Computed values

At the r2SCAN+D3(BJ)-ATM level, Ga substituting for In (site 1 of 2) in Pd12In3Sn [P4/mmm] (1 in 6) shows a density of states within about 0.4 eV of the Fermi energy of 0.661 states/eV per atom. At the DFT (PBEsol) level, ordered In<sub>0.25</sub>Ga<sub>0.25</sub>Al<sub>0.5</sub>P<sub>0.5</sub>Sb<sub>0.5</sub>(010) surface [Cm, monoclinic] (4.1 Å thick layer) shows a calculated E<sub>g</sub> of 1.60 eV. According to r2SCAN meta-GGA, the (11-20) surface of gold antimonide (Au<sub>2</sub>Sb) [P6<sub>3</sub>/mmc, hexagonal] (10.4 Å thick layer) (remark: doubtful) has a density of states within about 0.2 eV of the Fermi energy of 0.524 states/eV per atom. According to r2SCAN meta-GGA, Rh<sub>2</sub>AsBi(100) surface [P2<sub>1</sub>/c, monoclinic] (7.6 Å thick layer) has an E<sub>surf</sub> of 0.63 J/m^2. At the DFT (PBEsol) level, the (11-20) surface of lithium barium indium chloride (LiBaInCl<sub>6</sub>) [P312, trigonal] (6.6 Å thick layer) shows an electron affinity of 4.12 eV. According to DFT (PBEsol), Pb replacing In in indium vanadium oxide (In<sub>2</sub>V<sub>2</sub>O<sub>7</sub>) [C2/m, monoclinic] (Pb doping level: 12.5%) has a lattice parameter a of 6.391 angstrom, a lattice constant b of 9.197 angstrom, a unit-cell edge length c of 5.145 angstrom, an avg. dopant–NN distance (6 neighbors) of 2.419 angstrom and a change in cell volume per atom of 1.829 %. At the r2SCAN+rVV10 level, Hf replacing Co in cobalt zirconium silicide (Co<sub>2</sub>ZrSi<sub>2</sub>) [I4/mmm, tetragonal] (1/10 substitution) shows a substitutional energy of 2.16 eV. According to DFT (PBEsol), TiRh<sub>2</sub>Co intermetallic [C2/m, monoclinic] has a bulk modulus B<sub>0</sub> of 248 GPa. At the vdW-DF-cx level, the (010) surface of CaIr2B2 [Fddd] (9.2 Å film) shows a workfunction of 4.19 eV. According to PET-OMat-S (machine-learned potential), a neutral Pd interstitial in Pd7GaAs2 [I4/mmm] (30-atom cell, from the pure elements) has an E<sub>form</sub> of 0.30 eV. According to DFT (PBEsol), the (110) surface of WCo<sub>2</sub>Al intermetallic [P4/mmm, tetragonal] (7.6 Å thick layer) has a density of states within about 0.2 eV of the Fermi energy of 0.945 states/eV per atom. According to DFT (PBEsol), a slab cut parallel to the (0001) plane of CrAl<sub>3</sub> intermetallic (thickness ≈ 9 Å) has a workfunction of 4.42 eV. According to MACE-MPA-0 (machine-learned potential), titanium platinum silicide (TiPt<sub>3</sub>Si<sub>6</sub>) [P3m1, trigonal] has a min. optical phonon freq. at Γ (imag. as negative) of 37.41 cm⁻¹. At the BEEF-vdW level, Hf8C4N [R-3m] (remark: doubtful: the average over energy may be far from the value at the Fermi level itself, and can even change the other way) shows a density of states within about 0.4 eV of the Fermi energy of 0.359 states/eV per atom. According to TM, Sb replacing Sn (site 2 of 2) in hafnium niobium tin sulfide (HfNbSn<sub>2</sub>S<sub>8</sub>) [P3m1, trigonal] (1/6 substitution) has a density of states within about 0.4 eV of the Fermi energy of 0.261 states/eV per atom. According to r2SCAN meta-GGA, CuAgAl2S2Te2 [P1] has a m<sub>h</sub>* (harmonic average over directions) of 0.450 m_0, a Hill shear modulus of 25.22 GPa, a Young's modulus E in the Hill approximation of 66.66 GPa, an E<sub>mix</sub> (ref. CuAlSTe and AgAlSTe, both Cc) of 9.529 meV/atom, a VRH Poisson's ratio of 0.322 and a polycrystalline P-wave velocity of 4.506 km s⁻¹.